Computed values

monoclinic MnNbTi3 in C2/m; r²SCAN; distance between the nearest titanium and manganese atoms 2.44 Å; smallest manganese–manganese separation d_min 2.53 Å; distance between the nearest titanium and niobium atoms 2.80 Å
monoclinic PbCaRb2Cl6 in P21/c; r2SCAN+rVV10; distance between the nearest calcium and chlorine atoms 2.70 Å; distance between the nearest lead and chlorine atoms 2.86 Å; distance between the nearest rubidium and chlorine atoms 3.25 Å
rhombohedral ZnRh2Ba in R3m; r²SCAN; smallest rhodium–rhodium separation d_min 2.55 Å; distance between the nearest rhodium and zinc atoms 2.57 Å; distance between the nearest barium and rhodium atoms 3.04 Å
monoclinic Rh2CoRb3S6 in C2/m; r²SCAN; distance between the nearest cobalt and sulfur atoms 2.34 Å; distance between the nearest rhodium and sulfur atoms 2.41 Å; distance between the nearest rubidium and sulfur atoms 3.20 Å
zircon-type V2ThPbO8 in I-4m2; r²SCAN; distance between the nearest vanadium and oxygen atoms 1.71 Å; distance between the nearest thorium and oxygen atoms 2.42 Å; distance between the nearest lead and oxygen atoms 2.50 Å
Cs2Pb(OH)6 in R-3; r²SCAN; distance between the nearest oxygen and hydrogen atoms 0.97 Å; distance between the nearest lead and oxygen atoms 2.20 Å; distance between the nearest cesium and oxygen atoms 3.03 Å
monoclinic Ta4HfBa3O15 in Pc; r²SCAN; distance between the nearest tantalum and oxygen atoms 1.89 Å; distance between the nearest hafnium and oxygen atoms 2.02 Å; distance between the nearest barium and oxygen atoms 2.70 Å
monoclinic Pd8SbTe2 in C2/m; r²SCAN; distance between the nearest palladium and antimony atoms 2.65 Å; distance between the nearest palladium and tellurium atoms 2.65 Å
monoclinic PuBiK2S4 in P2/m; r2SCAN+rVV10; distance between the nearest plutonium and sulfur atoms 2.81 Å; distance between the nearest bismuth and sulfur atoms 2.84 Å; distance between the nearest potassium and sulfur atoms 3.17 Å
monoclinic C8H8O3S in P21/c; r2SCAN+rVV10; distance between the nearest carbon and hydrogen atoms 1.08 Å; distance between the nearest carbon and oxygen atoms 1.22 Å; smallest carbon–carbon separation d_min 1.38 Å; distance between the nearest oxygen and sulfur atoms 1.45 Å
triclinic PuCsH2Br8 in P-1; r2SCAN+rVV10; distance between the nearest hydrogen and bromine atoms 1.44 Å; distance between the nearest plutonium and bromine atoms 2.66 Å; distance between the nearest cesium and bromine atoms 3.79 Å
Hf2Rh2Sn in P4/mbm; r²SCAN; distance between the nearest hafnium and rhodium atoms 2.72 Å; distance between the nearest rhodium and tin atoms 2.96 Å
monoclinic BiLaO3 in P21/m; r²SCAN; distance between the nearest bismuth and oxygen atoms 2.05 Å; distance between the nearest lanthanum and oxygen atoms 2.38 Å
Ra2HOAt in C2/m; r2SCAN+rVV10; distance between the nearest radium and oxygen atoms 2.60 Å; distance between the nearest radium and hydrogen atoms 2.65 Å; distance between the nearest radium and astatine atoms 3.84 Å
tetragonal Ag2PdMg in P4/mmm; r²SCAN; smallest silver–silver separation d_min 2.81 Å; distance between the nearest magnesium and palladium atoms 2.81 Å
triclinic C7H12Cl3NO4 in P-1; r2SCAN+rVV10; distance between the nearest hydrogen and oxygen atoms 1.01 Å; distance between the nearest hydrogen and nitrogen atoms 1.03 Å; distance between the nearest carbon and hydrogen atoms 1.09 Å; distance between the nearest carbon and oxygen atoms 1.22 Å; smallest carbon–carbon separation d_min 1.52 Å; distance between the nearest carbon and chlorine atoms 1.77 Å